Calculations on the band of the skeletal bend at N bonded to two C, Hf and N (mixed with the skeletal bend at Hf bonded to two Cl, two N and two O; 2 modes per cell) at the reacting site after the step O-HfCl3* + Me2NNH2 → O-HfCl2(NHNMe2)* + HCl (earlier: HfCl4 binds at O-H and loses Cl as HCl) on α-cristobalite SiO$_{2}$(101) surface with 4.9 single silanol groups per nm² (cell covering 1.6 square nanometres) with rev-vdW-DF2 (remark: such values missed their lab check in r2SCAN+rVV10; the product may have lower forms) yield a harmonic wavenumber (intensity-weighted mean) of 466 cm-1.